Computed values

r2SCAN+rVV10 run on triclinic C16H22Cl6F2N2Sn [P-1] finished: number of 2p electrons per fluorine atom in filled states = 5.3, centre of gravity of the occupied F 2p states with respect to the top of the valence band = -5.29 eV
r2SCAN run on monoclinic PdCoLa3 [P21/c] finished: number of 5d electrons per lanthanum atom in filled states = 2.3, centre of gravity of the occupied La 5d states with respect to the Fermi energy = -1.74 eV, number of 4f electrons per lanthanum atom in filled states = 0.2, centre of gravity of the occupied La 4f states with respect to the Fermi energy = -1.55 eV, number of 3d electrons per cobalt atom in filled states = 7.9, centre of gravity of the occupied Co 3d states with respect to the Fermi energy = -1.63 eV